First-principles data

LAK predicts that Heusler-type trimanganese silicide has a density of states within about 0.4 eV of the Fermi level of 0.646 states/eV per atom, a spin polarisation near the Fermi level of 36.10 % and a largest spin moment on one atom of 3.019 μB. Measurements on it find an ordered moment of 1.72 μB (DO3, for Mn, B site).

DFT (PBEsol) predicts that Zr4C3N [Pm-3m] has a density of states within about 0.4 eV of the Fermi level of 0.201 states/eV per atom, a shear modulus (Hill average) of 183.4 GPa, a Young's modulus (Hill average) of 440.6 GPa and an energy of mixing from ZrN and ZrC in the Fm-3m structure of -39.88 meV/atom.

DFT (PBEsol) gives Hf3Zr2N5 [R-3m] a density of states within about 0.4 eV of the Fermi level of 0.316 states/eV per atom.

DFT (r2SCAN) gives Pd replacing Cu (PdCu) (16-fold site) in LuCu5 [F-43m] (on 1 of 20 sublattice sites) a density of states within about 0.4 eV of the Fermi level of 0.469 states/eV per atom.

rVV10 predicts that the neutral Mo vacancy (VMo) (site 1 of 2) in molybdenum mononitride [P63/mmc] (periodic cell with 32 atoms) has a density of states within about 0.4 eV of the Fermi level of 0.373 states/eV per atom.

DFT (LDA) gives NaZnH3 [Pm-3m] a density of states within about 0.4 eV of the Fermi level of 0.073 states/eV per atom.

RPBE predicts that Sb replacing Ni (SbNi) in nickel aluminate [Fd-3m] (on 1 of 4 sublattice sites) has a density of states within about 0.4 eV of the Fermi level of 0.276 states/eV per atom, a spin polarisation near the Fermi level of -99.17 %, a net spin moment of the cell of 4.999 μB and a largest spin moment on one atom of 1.468 μB.

DFT (r2SCAN) gives Ni2AuCuSn4 [P2/m] a density of states within about 0.4 eV of the Fermi level of 0.402 states/eV per atom.